PET-OMat-S (machine-learned potential) gives Ta2NbP3 in P-3m1 an E_f of -0.47 eV/atom. DFT-PBEsol predicts that Si11GeN16 in P1 has an E_f of -1.17 eV/atom.